Calculated properties

At the GGA-PBEsol level, a (110) slab of zirconium platinum germanide ZrPtGe (F-43m, #216) (4.3 Å thin film) shows an average nearest-neighbor distance of 2.547 Å, a film thickness measured between the outermost atomic centers of 2.232 Å and a minimum interatomic distance of 2.495 Å.